Calculated properties

[DD-RSH-CAM] wurtzite cadmium selenide (P63mc, no. 186), Te-for-Se substitution: distance from the Te atom to its nearest neighbour, Se (charge +2) = 2.60 Å, displacement of the Te atom from the lattice site (charge +2) = 0.78 Å